DFT results

| compound | symmetry | case | functional | remark | result |
|---|---|---|---|---|---|
| HfZrO4 | Pc | F on O's site next to Y on Hf's site, polar orthorhombic phase, Hf and Zr in alternate (001) planes, charge -1, spin 1/2, on the O site with 1 Hf and 2 Zr at a mean 2.11 Å, about C1 symmetry, nucleus: Zr with 7 O at 2.07 to 2.21 Å, 3.31 Å from the atom with the most spin | DFT-HSE06 | hardly checked against measurements for such a metal; this charge is never the stable one; much of the isotropic part may be the PAW potential's error; the isotropic part is numerically unsure by about 3 MHz; the orbital term is left out, and may be large; the isotropic part lacks core polarization | isotropic ⁹¹Zr hyperfine coupling a 18.5 MHz |
| baddeleyite-type HfO2 | - | Al_Hf–Al_Hf center, μ_tot(q = +1) = 1 μB, μ_tot(q = 0) = 0 μB | DFT-HSE06 | the same atoms are lower as another defect | mass-weighted displacement ΔQ between the charge states (+1/0) 3.48 amu^½ Å; largest displacement of an atom between the charge states (+1/0) 0.13 Å |